Computed values

According to HSE06, an O vacancy with added H near the interface of amorphous La2O3 on amorphous SiO2 (0.3 Å into the amorphous SiO2 from interface 1) (remark: one site in one model; shallow levels aren't counted; the passivant doesn't stay bonded at the defect; includes a wider rearrangement of the stack; its depth differs with its charge) has an energetically favored charge state with the Fermi level at the top of the valence band of amorphous La$_2$O$_3$ of 3 e and a stable charge state with the Fermi level at the conduction band minimum of a-La$_2$O$_3$ of -1 e.